compound & symmetry & system & theory & result \\
\hline
AgBiGe$_2$P$_4$ & I$\bar{4}$ & +1% biaxial strain parallel to (001) & LDA & density of electronic states g(E) within roughly 0.2 eV on either side of the Fermi level 0.197 states/eV per atom; total energy per atom referenced to zero strain 0.746 meV per atom; average in-plane stress (σ$_{xx}$ + σ$_{yy}$)/2 (tensile > 0) 0.529 GPa \\
Y$_3$Ir$_2$Ga$_2$Sb$_2$ & C2/m & +1% [001] uniaxial strain & GGA-PBEsol & density of electronic states g(E) within roughly 0.2 eV on either side of the Fermi level 0.460 states/eV per atom; total energy per atom referenced to zero strain 0.717 meV per atom; uniaxial stress (tension positive) 1.224 GPa \\
PdPt$_3$SiGe$_3$ & Pm & -1.6% biaxial strain parallel to (010) & GGA-PBEsol & density of electronic states g(E) within roughly 0.2 eV on either side of the Fermi level 0.238 states/eV per atom; total energy per atom referenced to zero strain 5.064 meV per atom; average in-plane stress (σ$_{xx}$ + σ$_{yy}$)/2 (tensile > 0) -3.186 GPa \\
InH$_2$F & P4/mmm & -1.5% [001] uniaxial strain & LDA & density of electronic states g(E) within roughly 0.2 eV on either side of the Fermi level 0.069 states/eV per atom; total energy per atom referenced to zero strain 2.731 meV per atom; uniaxial stress (tension positive) -4.019 GPa \\
HfZrTiN$_3$ & Imm2 & - & GGA-PBEsol & density of electronic states g(E) within roughly 0.2 eV on either side of the Fermi level 0.386 states/eV per atom \\
B2 RuAl & - & -1% biaxial strain parallel to (111) & rev-vdW-DF2 & density of electronic states g(E) within roughly 0.2 eV on either side of the Fermi level 0.786 states/eV per atom; mean Fermi speed 5.598 10⁵ m/s; total energy per atom referenced to zero strain 3.462 meV per atom; average in-plane stress (σ$_{xx}$ + σ$_{yy}$)/2 (tensile > 0) -4.238 GPa \\
Sr$_2$RuNbO$_6$ & P4/mmm & - & PW91 & density of electronic states g(E) within roughly 0.2 eV on either side of the Fermi level 0.237 states/eV per atom; maximum spin magnetic moment on a single atom 0.866 μ_B \\
TaSiC$_2$ & P3m1 & - & GGA-PBEsol & density of electronic states g(E) within roughly 0.2 eV on either side of the Fermi level 0.284 states/eV per atom \\